zinc blende GaP, cadmium-cadmium pair (Cd$_\text{Ga}$–Cd$_\text{Ga}$), charge -1, spin 1/2, about C2v symmetry, nucleus: P with 4 Ga at 2.35 to 2.36 Å, 6.61 Å from the atom with the most spin, mean of 4 alike / HSE06 (remark: the isotropic part lacks core polarization) / isotropic component of the phosphorus-31 hyperfine tensor: 6.95 MHz / dipolar ³¹P hyperfine coupling T (A∥ = A$_{iso}$ + 2T): 5.27 MHz